First-principles data

## amorphous In-Ga oxide (In:Ga = 1:5), Ga atom (bonded to 5 O at 1.87 to 2.03 Å), defect-free, quenched sample 2
r²SCAN with semicore states results
remark: such values missed their lab check; a learned potential made the glass
quadrupole coupling C_Q of ⁷¹Ga: 9.3 MHz

## isolated neutral As–Cd diatomic system, most stable electronic state found, E = 0 for the dissociated atoms
scalar-relativistic ωB97M-V results
remark: not checked against measurements
interaction energy (1.3 Å apart): 45.81 eV
interaction energy (1.4 Å apart): 29.83 eV
interaction energy (1.5 Å apart): 19.52 eV
interaction energy (1.6 Å apart): 12.75 eV
interaction energy (1.8 Å apart): 5.269 eV
interaction energy (2 Å apart): 2.002 eV